Simulation summary

crystal & functional & energy relative to the initial configuration [eV] \\
\hline
Si: silicon with 2 Sb added and 1 Si removed, in charge state +1, structure 626d1d & PBEsol & 0.18 \\